Computed values

When gaseous MoO(OH)ClF2 is calculated with ωB97X-D3(BJ), the dipole moment is 2.76 D.
When gaseous MoO2(SiHCl2)Br is calculated with ωB97X-D3(BJ) (remark: a species has a lower, rearranged form), the dipole moment is 0.73 D.
We ran ωB97X-D3(BJ) on gaseous Mo(NH2)(OH)Cl3 and found that its dipole moment is 4.32 D.
We ran scalar-relativistic r2SCAN on a two-atom system of uncharged C and Rb in free space (lowest electronic state found, positive if the Rb end is positive) and found that its dipole moment (0.4 Å apart) is -0.66 D, its dipole moment (0.45 Å apart) is -1.13 D, its dipole moment (0.5 Å apart) is -1.53 D, its dipole moment (0.6 Å apart) is -2.11 D, its dipole moment (0.7 Å apart) is 0.74 D and its dipole moment (0.8 Å apart) is 1.58 D.
When gaseous Rh(CH2CHCH2)(SiH3)2(CO) is calculated with ωB97X-D3(BJ), the dipole moment is 2.95 D.
When an isolated pair of neutral Be and Pb atoms (lowest electronic state found, positive if the Pb end is positive) is calculated with scalar-relativistic r2SCAN, the dipole moment (1 Å apart) is 0.58 D, the dipole moment (1.1 Å apart) is 0.72 D, the dipole moment (1.2 Å apart) is 0.72 D, the dipole moment (1.3 Å apart) is 0.56 D, the dipole moment (1.4 Å apart) is 0.62 D and the dipole moment (1.5 Å apart) is 0.31 D.
When gaseous SbH2(SiMe3) (name: dihydrido(trimethylsilyl)antimony) is calculated with ωB97M-V without VV10//ωB97X-D3(BJ), the dipole moment is 1.54 D.
We ran PBE0-D3(BJ) on gaseous Ga(OEt) and found that its dipole moment is 0.75 D, its HOMO energy is -7.10 eV, its theoretical HOMO-LUMO gap is 6.11 eV, its zero-point energy is 181.5 kJ/mol, its standard entropy at 298 K is 323 J/(mol K) and its harmonic wavenumber of the strongest infrared band is 1186 cm-1.
When a two-atom system of uncharged B and Cr in free space (lowest electronic state found, positive if the Cr end is positive) is calculated with scalar-relativistic r2SCAN, the dipole moment (0.8 Å apart) is -1.49 D, the dipole moment (0.9 Å apart) is 1.56 D, the dipole moment (1 Å apart) is 3.30 D, the dipole moment (1.1 Å apart) is 4.10 D, the dipole moment (1.2 Å apart) is 4.42 D and the dipole moment (1.3 Å apart) is 4.59 D.
When gaseous BEtCl2 is calculated with PBE0-D3(BJ), the dipole moment is 1.52 D, the HOMO energy is -8.89 eV, the theoretical HOMO-LUMO gap is 7.64 eV, the zero-point energy is 188.7 kJ/mol, the standard entropy at 298 K is 339 J/(mol K) and the harmonic wavenumber of the strongest infrared band is 917 cm-1.
We ran ωB97X-D3(BJ) on gaseous SnHCl3 and found that its dipole moment is 2.09 D.
When gaseous RuO2H (name: hydridodioxoruthenium) is calculated with ωB97M-V without VV10//ωB97X-D3(BJ), the dipole moment is 1.31 D.
We ran ωB97M-V without VV10//ωB97X-D3(BJ) on gaseous Ni(NH2) (name: amidonickel) and found that its dipole moment is 2.28 D.
We ran ωB97M-V without VV10//ωB97X-D3(BJ) on gaseous HNEt2 (name: diethylamine) and found that its dipole moment is 0.91 D and its mean static electronic polarizability is 9.52 Å³.
When gaseous MoCl5(SMe) (name: pentachloro(methanethiolato)molybdenum) is calculated with ωB97M-V without VV10//ωB97X-D3(BJ) (remark: spin-contaminated), the dipole moment is 3.34 D.
We ran scalar-relativistic r2SCAN on a two-atom system of uncharged Be and W in free space (lowest electronic state found, positive if the W end is positive) and found that its dipole moment (0.45 Å apart) is 1.36 D, its dipole moment (0.5 Å apart) is 1.56 D, its dipole moment (0.6 Å apart) is 2.06 D, its dipole moment (0.7 Å apart) is 2.51 D, its dipole moment (0.8 Å apart) is 2.80 D and its dipole moment (0.9 Å apart) is 2.94 D.
When gaseous InClF2 is calculated with ωB97X-D3(BJ), the dipole moment is 1.14 D.
We ran ωB97M-V without VV10//ωB97X-D3(BJ) on gaseous SiBr(OMe)3 (name: bromotrimethoxysilane) and found that its dipole moment is 0.22 D.
When gaseous AuF is calculated with PBE0-D3(BJ), the dipole moment is 4.17 D, the HOMO energy is -8.32 eV, the theoretical HOMO-LUMO gap is 4.35 eV, the zero-point energy is 3.3 kJ/mol, the standard entropy at 298 K is 242 J/(mol K) and the harmonic wavenumber of the strongest infrared band is 549 cm-1.
When a two-atom system of uncharged Ga and I in free space (lowest electronic state found, positive if the I end is positive) is calculated with scalar-relativistic r2SCAN, the dipole moment (0.7 Å apart) is 0.42 D, the dipole moment (0.8 Å apart) is 0.26 D, the dipole moment (0.9 Å apart) is 1.22 D, the dipole moment (1 Å apart) is 2.20 D, the dipole moment (1.1 Å apart) is 2.79 D and the dipole moment (1.2 Å apart) is 3.08 D.
When gaseous W(NtBu)2(OMe)2 is calculated with PBE0-D3(BJ), the dipole moment is 0.85 D, the HOMO energy is -6.46 eV, the theoretical HOMO-LUMO gap is 6.16 eV, the zero-point energy is 884.5 kJ/mol, the standard entropy at 298 K is 639 J/(mol K) and the harmonic wavenumber of the strongest infrared band is 1144 cm-1.
We ran PBE0-D3(BJ) on gaseous InF3 and found that its dipole moment is 0.02 D, its HOMO energy is -11.18 eV, its theoretical HOMO-LUMO gap is 7.74 eV, its zero-point energy is 13.5 kJ/mol, its standard entropy at 298 K is 309 J/(mol K) and its harmonic wavenumber of the strongest infrared band is 636 cm-1.
When a two-atom system of uncharged Kr and Rb in free space (lowest electronic state found, positive if the Rb end is positive) is calculated with scalar-relativistic r2SCAN, the dipole moment (0.3 Å apart) is -0.42 D, the dipole moment (0.35 Å apart) is -0.63 D, the dipole moment (0.4 Å apart) is 0.23 D, the dipole moment (0.45 Å apart) is 0.18 D, the dipole moment (0.5 Å apart) is -1.96 D and the dipole moment (0.6 Å apart) is 0.43 D.
We ran ωB97M-V without VV10//ωB97X-D3(BJ) on gaseous OEt (name: ethoxyl radical) (remark: a structure keeps a stray imaginary mode) and found that its dipole moment is 2.11 D.
We ran ωB97X-D3(BJ) on gaseous CH3SiH2SiH3 and found that its dipole moment is 0.92 D.
When a two-atom system of uncharged Mn and Pt in free space (lowest electronic state found, positive if the Pt end is positive) is calculated with scalar-relativistic r2SCAN, the dipole moment (0.7 Å apart) is -1.98 D, the dipole moment (0.8 Å apart) is -1.82 D, the dipole moment (0.9 Å apart) is -1.79 D, the dipole moment (1 Å apart) is -1.71 D, the dipole moment (1.1 Å apart) is -1.42 D and the dipole moment (1.2 Å apart) is 0.85 D.
We ran ωB97M-V without VV10//ωB97X-D3(BJ) on gaseous Zn(OMe)2 (name: dimethoxozinc) and found that its dipole moment is 1.37 D.
We ran rev-vdW-DF2 on gaseous Cu(C13H17N2)2 (C13H17N2 has SMILES CCN=C(C)C=C([N-]C)c1ccccc1) (from the crystal with space group P-1, 2 formula units per primitive cell) and found that its dipole moment is 0.44 D and its mean Cu-N bond length is 1.954 Å.
We ran PBE0-D3(BJ) on gaseous BH2F and found that its dipole moment is 0.75 D, its HOMO energy is -9.34 eV, its theoretical HOMO-LUMO gap is 8.09 eV, its zero-point energy is 59.1 kJ/mol and its standard entropy at 298 K is 223 J/(mol K).
When gaseous MoH(SiH3)I4 is calculated with ωB97X-D3(BJ) (remark: a species has a lower, rearranged form), the dipole moment is 1.15 D.
We ran PBE0-D3(BJ) on gaseous SnMe3(iBu) and found that its dipole moment is 0.18 D, its HOMO energy is -7.20 eV, its theoretical HOMO-LUMO gap is 6.86 eV, its zero-point energy is 601.5 kJ/mol, its standard entropy at 298 K is 500 J/(mol K) and its harmonic wavenumber of the strongest infrared band is 777 cm-1.
We ran scalar-relativistic r2SCAN on a two-atom system of uncharged P and I in free space (lowest electronic state found, positive if the I end is positive) and found that its dipole moment (0.6 Å apart) is 0.26 D, its dipole moment (0.7 Å apart) is 0.88 D, its dipole moment (0.8 Å apart) is 2.15 D, its dipole moment (0.9 Å apart) is 2.48 D, its dipole moment (1 Å apart) is 2.22 D and its dipole moment (1.1 Å apart) is 1.82 D.